Simulation summary

Within MACE-MPA-0+D3(BJ) (machine-learned potential), SrYAuS3 [C2/m] (remark: without LO-TO splitting) is found to have a highest phonon wavenumber at q = 0 (without LO–TO splitting) of 288 cm^-1.

tetragonal CoPt<sub>3</sub> [P4/mmm] was studied in GGA-PBEsol (remark: without LO-TO splitting), where its highest phonon wavenumber at q = 0 (without LO–TO splitting) equals 254 cm^-1.

Within MACE-MPA-0 (machine-learned potential), rhombohedral Li<sub>4</sub>CuCl<sub>5</sub> [R3m] (remark: without LO-TO splitting) is found to have a highest phonon wavenumber at q = 0 (without LO–TO splitting) of 397 cm^-1.

orthorhombic Ta<sub>3</sub>SnC [Cmcm] was studied in MACE-MPA-0 (machine-learned potential) (remark: without LO-TO splitting), where its highest phonon wavenumber at q = 0 (without LO–TO splitting) equals 484 cm^-1.

Within HSE06 hybrid DFT, tetragonal Hf<sub>2</sub>Co [I4/mcm] (remark: without LO-TO splitting) is found to have a highest phonon wavenumber at q = 0 (without LO–TO splitting) of 227 cm^-1.

Within r2SCAN+rVV10, C18H19F2FeN6O3S2 [Cc] (remark: without LO-TO splitting) is found to have a highest phonon wavenumber at q = 0 (without LO–TO splitting) of 3666 cm^-1.

Within SOGGA, cubic ordered TiRhSb<sub>0.75</sub>As<sub>0.25</sub> [P-43m] (remark: without LO-TO splitting) is found to have a highest phonon wavenumber at q = 0 (without LO–TO splitting) of 280 cm^-1.

tetragonal UCoGa<sub>5</sub> [P4/mmm] was studied in GGA-PBEsol (remark: without LO-TO splitting), where its highest phonon wavenumber at q = 0 (without LO–TO splitting) equals 265 cm^-1.

trigonal NbV<sub>5</sub> [P-3m1] was studied in MACE-MPA-0 (machine-learned potential) (remark: without LO-TO splitting), where its highest phonon wavenumber at q = 0 (without LO–TO splitting) equals 263 cm^-1.

Within MACE-MPA-0 (machine-learned potential), rhombohedral SiGe<sub>8</sub>C [R3m] (remark: without LO-TO splitting) is found to have a highest phonon wavenumber at q = 0 (without LO–TO splitting) of 469 cm^-1.

RhIn3 [Pnma] was studied in MACE-MPA-0 (machine-learned potential) (remark: without LO-TO splitting), where its highest phonon wavenumber at q = 0 (without LO–TO splitting) equals 189 cm^-1.

Within SevenNet-0 (machine-learned potential), MnRhNiAl [Pmmm] (remark: doubtful: it relaxed to a cell whose proportions differ from the given one's by over 8%; without LO-TO splitting) is found to have a highest phonon wavenumber at q = 0 (without LO–TO splitting) of 261 cm^-1.

Within GGA-PBEsol, Sr2ZrTaO6 [Fm-3m] (remark: without LO-TO splitting) is found to have a highest phonon wavenumber at q = 0 (without LO–TO splitting) of 822 cm^-1.

Within DFT-LDA, tetragonal Al<sub>8</sub>Ge [I4/mmm] (remark: without LO-TO splitting) is found to have a highest phonon wavenumber at q = 0 (without LO–TO splitting) of 283 cm^-1.

Within PET-MAD-S 1.6 (machine-learned potential), CdSnMg2Te4 [I-4] (remark: without LO-TO splitting) is found to have a highest phonon wavenumber at q = 0 (without LO–TO splitting) of 250 cm^-1.

Within r2SCAN meta-GGA, rhombohedral La<sub>4</sub>Pb<sub>3</sub> [R-3] (remark: doubtful; without LO-TO splitting) is found to have a highest phonon wavenumber at q = 0 (without LO–TO splitting) of 124 cm^-1.

Mg2Y3In [P-3m1] was studied in PET-OMat-S (machine-learned potential) (remark: without LO-TO splitting), where its highest phonon wavenumber at q = 0 (without LO–TO splitting) equals 221 cm^-1.

monoclinic Au<sub>6</sub>In<sub>2</sub>Sb [C2/m] was studied in SevenNet-l3i5 (machine-learned potential) (remark: without LO-TO splitting), where its highest phonon wavenumber at q = 0 (without LO–TO splitting) equals 141 cm^-1.

monoclinic C<sub>10</sub>H<sub>6</sub>O<sub>6</sub> [C2/c] (under 1 GPa) was studied in rVV10 (remark: without LO-TO splitting), where its highest phonon wavenumber at q = 0 (without LO–TO splitting) equals 3230 cm^-1.

Within MACE-MPA-0 (machine-learned potential), cubic Mg<sub>2</sub>SnSe<sub>4</sub> [Fd-3m] (remark: without LO-TO splitting) is found to have a highest phonon wavenumber at q = 0 (without LO–TO splitting) of 254 cm^-1.

Within GAM, CaIrAlO6 [P-31c] (remark: without LO-TO splitting) is found to have a highest phonon wavenumber at q = 0 (without LO–TO splitting) of 692 cm^-1.

Within GGA-PBEsol, orthorhombic SnBrCl [Cmmm] (remark: without LO-TO splitting) is found to have a highest phonon wavenumber at q = 0 (without LO–TO splitting) of 210 cm^-1.

Within PET-OMat-S (machine-learned potential), Ta2TiVC3 [Cm] (remark: without LO-TO splitting) is found to have a highest phonon wavenumber at q = 0 (without LO–TO splitting) of 700 cm^-1.

Within PET-OMat-S (machine-learned potential), monoclinic FePt<sub>3</sub>Pd<sub>3</sub> [Cm] (remark: without LO-TO splitting) is found to have a highest phonon wavenumber at q = 0 (without LO–TO splitting) of 224 cm^-1.